Simulation summary

r²SCAN run on hexagonal PuAu2Zn3 (#191) finished: reflectivity for light of wavelength 450 nm = 53 %, reflectivity for light of wavelength 550 nm = 61 %, reflectivity for light of wavelength 633 nm = 65 %, reflectivity for light of wavelength 650 nm = 66 %